{"formula": "ZnGe(PO4)2", "sg": "C2/m", "case": "at 300 K", "xc": "r2SCAN", "median speed (heat carriers along the best direction) [km/s]": 2.8}
{"formula": "monoclinic Ba2Ni2In intermetallic", "sg": "C2/m", "xc": "r²SCAN+rVV10", "resistivity times mean free path along worst axis [×10⁻¹⁶ Ω m²]": 62.4}
{"formula": "hexagonal Zr4AuC2Sb", "sg": "P-6m2", "case": "197Au Mössbauer spectrum", "xc": "r2SCAN", "quadrupole splitting (Au) [mm/s]": -3.26, "field gradient Vzz (Au) [×10²¹ V/m²]": -30.8, "field gradient's asymmetry (Au)": 0.00}
{"formula": "rhombohedral Ba3W2O9 (barium tungsten oxide)", "sg": "R-3c", "case": "tantalum dopant on a tungsten site, in the growth that favours it most", "xc": "r²SCAN with HSE06 band edges", "formation energy with Fermi level at valence band top (charge 0) [eV]": 1.62, "formation energy with Fermi level at valence band top (charge -1) [eV]": 2.91}